First-principles data

crystal; space group; system; method; result
AlAs4Ga3; P-4m2, no. 115; Sn_Ga center (site 2 of 2), +1% equibiaxial strain parallel to (001), Sn doping level 16.7%; DFT (PBEsol); "a 4.066 Å; average bond length at the dopant site (4 nearest neighbors) 2.648 Å; volume change per atom 2.689 %"
B20 ruthenium monosilicide; -; Cu_Ru center, sublattice concentration 1/32; PET-OMat-S (machine-learned potential); substitution energy 0.86 eV